DFT results

Task: estimate the ωB97X-D3(BJ) result for SiH3N(CH3)2(g) + CH3SH(g) → SiH2(N(CH3)2)(SCH3)(g) + H2(g).
Answer: activation entropy at 298 K and 1 bar (from separated reactants, singlet path) -170.5 J/(mol K) and zero-point contribution to the activation enthalpy (from separated reactants, singlet path) -2.0 kJ/mol

Q: What does PBE0-D3(BJ) give for the gas-phase reaction Y(NMe2)3 → YH(NMe2)2 + MeN=CH2 (remark: not checked against measurements; the saddle lies below the separated products)?
A: The activation entropy at 298 K and 1 bar (one step) is 8 J/(mol K).

Q: What does ωB97X-D3(BJ) give for the gas-phase protolysis Mo((CH3)3CN)2Cl2 + HI → Mo((CH3)3CN)2ClI + HCl?
A: The activation entropy at 298 K and 1 bar (from separated reactants, singlet path) is -146.9 J/(mol K) and the zero-point contribution to the activation enthalpy (from separated reactants, singlet path) is -2.3 kJ/mol.

Task: estimate the ωB97X-D3(BJ) result for the gas-phase protolysis NbCp(CO)4 + HCOOH → Nb(HCOO)(CO)4 + CpH.
Answer: activation entropy at 298 K and 1 bar (from separated reactants, singlet path) -176.5 J/(mol K) and zero-point contribution to the activation enthalpy (from separated reactants, singlet path) -11.5 kJ/mol

Q: What does ωB97X-D3(BJ) give for the gas-phase reaction MoCp2 + SiF(OH)(OSiH3)2 → MoH(OSiF(OSiH3)2)Cp2 (second reactant: a molecular model of a silanol beside a fluoride; surface modeled: silica)?
A: The activation entropy at 298 K and 1 bar (from separated reactants, singlet path) is -228.7 J/(mol K) and the zero-point contribution to the activation enthalpy (from separated reactants, singlet path) is 0.9 kJ/mol.

Task: estimate the ωB97X-D3(BJ) result for the gas-phase protolysis Ga(CH3)I2 + HI → GaI3 + CH4.
Answer: activation entropy at 298 K and 1 bar (from separated reactants, singlet path) -153.6 J/(mol K) and zero-point contribution to the activation enthalpy (from separated reactants, singlet path) -0.7 kJ/mol

Task: estimate the ωB97X-D3(BJ) result for the gas-phase protolysis TiBr2I2 + HI → TiBrI3 + HBr.
Answer: activation entropy at 298 K and 1 bar (from separated reactants, singlet path) -139.8 J/(mol K) and zero-point contribution to the activation enthalpy (from separated reactants, singlet path) -3.7 kJ/mol

Q: What does ωB97X-D3(BJ) give for the gas-phase protolysis Ir(EtCp)(CO)2 + HCOOH → Ir(HCOO)(CO)2 + EtCpH (EtCpH: 1-ethylcyclopentadiene)?
A: The activation entropy at 298 K and 1 bar (from separated reactants, singlet path) is -178.0 J/(mol K) and the zero-point contribution to the activation enthalpy (from separated reactants, singlet path) is -11.3 kJ/mol.